Computed values

With PET-MAD-S 1.6 (machine-learned potential), we obtain for Tl2Cu2HfS4 [C2/m] a bulk modulus of 43 GPa.
Calculations on the (100) surface of SrTcO3 [C2/m] (12.2 Å film) with HLE17 yield an ionization energy of 5.0 eV.
With LDA, we obtain for a (110)-oriented film of Sn4Zn2Sr3 (about 9 Å thick (on the ordered crystal's own axes), with Ge for the outermost Sn) a work function of 2.8 eV.
Calculations on monoclinic Al3Ga2Ag [C2/m] with r2SCAN (remark: doubtful) yield a density of states within about 0.4 eV of the Fermi level of 0.362 states/eV per atom.
Calculations on a (100) film of NbPt3 (about 9 Å thick, with Ni for the outermost Pt) with WC yield a theoretical band gap of 0.0 eV.
Calculations on Cs-site K (KCs) in orthorhombic PbCdCs2 [Cmcm] (12.5% K) with HSE06 yield a theoretical widest gap near the Fermi level of 0.540 eV and a theoretical gap between filled and empty levels of 0.540 eV.
With r2SCAN, we obtain for the (010) surface of YPtAg [Cmcm] (19.0 Å film) a surface energy of 1.6 J/m2.
With r2SCAN+D3(BJ), we obtain for a neutral Rb vacancy defect (VRb) in tetragonal RbO8 [P4/mmm] (36-atom cell) a density of states within about 0.4 eV of the Fermi level of 0.366 states/eV per atom.
Calculations on tetragonal AgLi2AsS4 [I-42m] with PBEsol yield an elastic constant C13 of 33.74 GPa, an elastic constant C33 of 45.06 GPa, an elastic constant C44 of 14.87 GPa, a Poisson's ratio (Hill average) of 0.351, a longitudinal speed of sound in a polycrystal of 4.238 km/s and a transverse speed of sound in a polycrystal of 2.033 km/s.
Calculations on the (0001) surface of TiCo3 [R-3m] (6.1 Å film) with BEEF-vdW (remark: doubtful) yield a density of states within about 0.2 eV of the Fermi level of 1.106 states/eV per atom, a spin polarisation near the Fermi level of -62.96 % and a largest spin moment on one atom of 1.295 μB.
With r2SCAN, we obtain for monoclinic Ca6Sr2Si3Ge [Pm] a formation energy of -0.6 eV/atom.
With r2SCAN+rVV10, we obtain for monoclinic SnGeTe [P21/m] a density of states within about 0.4 eV of the Fermi level of 0.181 states/eV per atom, a shear modulus (Hill average) of 14.60 GPa, a Young's modulus (Hill average) of 38.48 GPa, an energy of mixing from Sn2Te and Ge2Te in the Cmcm structure of 74.79 meV/atom and a Poisson's ratio (Hill average) of 0.317.
Calculations on Al-site Ge (GeAl) in tetragonal Al4CuMo [I4/mmm] (1 in 16) with HSE06 yield a density of states within about 0.4 eV of the Fermi level of 0.170 states/eV per atom.
With optB88-vdW, we obtain for a neutral S-on-Sn antisite (SSn) in tetragonal Sn4PbS5 [I4] (30-atom cell, from the pure elements) (remark: doubtful: it includes the strain energy of another functional's geometry) a formation energy of 1.9 eV.
With HSE06, we obtain for the (010) facet of orthorhombic Mo3W2Nb [Cmmm] (14.2 Å film) (remark: doubtful: it includes the strain energy of another functional's geometry) a surface energy of 4.5 J/m2.
Calculations on a neutral As vacancy in Al4P3As [Pmm2] (32-atom cell) with HSE06 yield a theoretical widest gap near the Fermi level of 0.730 eV, a theoretical gap between filled and empty levels of 0.362 eV, a net spin moment of the cell of 1 μB and a largest spin moment on one atom of 0.073 μB.
Calculations on Cd-site vanadium in orthorhombic CdAg2SiS4 [Pmn21] (1 in 4) with r2SCAN+rVV10 yield a net spin moment of the cell of 3 μB and a largest spin moment on one atom of 2.493 μB.
Calculations on TiRu3P2 [Pmc21] with LDA (remark: doubtful: it includes the strain energy of another functional's geometry) yield a formation energy of -0.8 eV/atom.
With optPBE-vdW, we obtain for a neutral Si vacancy defect (VSi) (next to 1 Mo, 5 Si and 4 W) in tetragonal MoWGeSi3 [P4/mmm] (48-atom cell) a density of states within about 0.4 eV of the Fermi level of 0.270 states/eV per atom.
Calculations on orthorhombic WSi5C6 [Pmm2] with PBEsol yield a density of states within about 0.4 eV of the Fermi level of 0.217 states/eV per atom.
Calculations on monoclinic NiNbTaSi2 [Cm] with BLYP (remark: doubtful: it includes the strain energy of another functional's geometry) yield an energy of mixing from Nb2NiSi2 and Ta2NiSi2 in the Immm structure of -1.155 meV/atom.
Calculations on Ru substituting for Y in rock-salt YN [Fm-3m] (25% Ru) with LDA yield a theoretical gap between filled and empty levels of 0.000 eV.
With SOGGA11, we obtain for a neutral Ge vacancy defect (VGe) in tetragonal hafnium germanate [P4/nbm] (48-atom cell, from the pure elements) (remark: doubtful: it includes the strain energy of another functional's geometry) a formation energy of 11.1 eV.
Calculations on Hf substituting for V in Y2V2O7 [Fd-3m] (1 in 8) with r2SCAN+rVV10 yield a substitution energy of -3.1 eV.
Calculations on F-site Br (BrF) in rhombohedral MoLi2NaF6 [R-3] (1 in 24) with HSE06 yield a lattice constant a of 5.367 Å, a lattice constant c of 15.04 Å, a mean distance from the doped site to its 4 nearest neighbours of 2.678 Å and a change in volume per atom of 3.986 %.
With r2SCAN, we obtain for the (010) facet of orthorhombic Ag2FeLa5 [Pbam] (12.2 Å film) a density of states within about 0.2 eV of the Fermi level of 0.891 states/eV per atom.
Calculations on V4Mo2MnFe [Pmm2] with HSE12 yield a density of states within about 0.4 eV of the Fermi level of 0.325 states/eV per atom.
With r2SCAN, we obtain for O-site S (SO) (site 1 of 2) in tetragonal FeSrBa2O6 [I4/m] (1 in 24) a density of states within about 0.4 eV of the Fermi level of 0.383 states/eV per atom, a spin polarisation near the Fermi level of -83.51 %, a net spin moment of the cell of 16 μB and a largest spin moment on one atom of 2.443 μB.
Calculations on In-site Ir (IrIn) (site 2 of 2) in epsilon-indium(II) selenide (1 in 16) with PET-OMat-S+D3(BJ) (machine-learned potential) yield a substitution energy of 2.8 eV.
Calculations on the (100) surface of Mg2MnSe3 [Imm2] (8.4 Å film) with HSE12 (remark: not the ground state) yield a theoretical band gap of 3.5 eV.
Calculations on a neutral S self-interstitial (S_{i}) in orthorhombic Mo2NbTaS8 [Pmm2] (24-atom cell, from the pure elements) with LDA (remark: doubtful: it includes the strain energy of another functional's geometry) yield a formation energy of 1.1 eV.
With HSE06, we obtain for S-site As (AsS) in a sheet of SnSSe (1 in 12) a theoretical widest gap near the Fermi level of 0.972 eV, a theoretical gap between filled and empty levels of 0.972 eV, a net spin moment of the cell of 1 μB and a largest spin moment on one atom of 0.431 μB.